First-principles data

We ran PET-MAD-S 1.6 (machine-learned potential) on Cu4Cl3Br (P3m1) and found that its lowest zone-center optical phonon frequency (negative if imaginary) is 26.50 cm⁻¹. When LiInO2 (R-3m) (-1.5% uniaxial strain along [0001]) is calculated with PET-OMAD-S (machine-learned potential), the lowest zone-center optical phonon frequency (negative if imaginary) is 149.1 cm⁻¹. When ordered Mg0.5Cd0.5S (P3m1) (-0.5% uniaxial strain along [1-100]) is calculated with DFT-PBE, the lowest zone-center optical phonon frequency (negative if imaginary) is 63.77 cm⁻¹, the mean clamped-ion dielectric constant is 4.895 and the direction-averaged n(0) is 2.212. When bismuth sulfide (R-3m) (-1.5% biaxial strain in the (0001) plane) is calculated with PET-MAD-S 1.6+D3(BJ) (machine-learned potential), the lowest zone-center optical phonon frequency (negative if imaginary) is 40.90 cm⁻¹. We ran MACE-MPA-0 (machine-learned potential) on ordered Cd0.5Zn0.5Si2O5 (Amm2) and found that its lowest zone-center optical phonon frequency (negative if imaginary) is 75.73 cm⁻¹. When Ga2AlB2N5 (Imm2) (-3.6% biaxial strain in the (001) plane) is calculated with rVV10, the lowest zone-center optical phonon frequency (negative if imaginary) is 138.8 cm⁻¹. We ran DFT-PBEsol on TiIrCoAl (P4mm) and found that its lowest zone-center optical phonon frequency (negative if imaginary) is 153.4 cm⁻¹. When zinc germanium nitride (P3m1) is calculated with vdW-DF-cx, the lowest zone-center optical phonon frequency (negative if imaginary) is 112.0 cm⁻¹. When Mg2Ga2O5 (P21/m) is calculated with SevenNet-l3i5+D3(BJ) (machine-learned potential), the lowest zone-center optical phonon frequency (negative if imaginary) is 70.85 cm⁻¹. When a two-dimensional (2D) nanosheet of ordered W0.5Mo0.5O3 is calculated with DFT-PBEsol, the lowest zone-center optical phonon frequency (negative if imaginary) is 60.81 cm⁻¹. We ran DFT-PBEsol on ordered CaZr0.5Ti0.5O3 (P4/mmm) and found that its lowest zone-center optical phonon frequency (negative if imaginary) is -239.8 cm⁻¹. When PbFBr (P4/nmm) is calculated with DFT-PBE, the lowest zone-center optical phonon frequency (negative if imaginary) is 32.89 cm⁻¹, the mean clamped-ion dielectric constant is 4.894 and the direction-averaged n(0) is 2.212.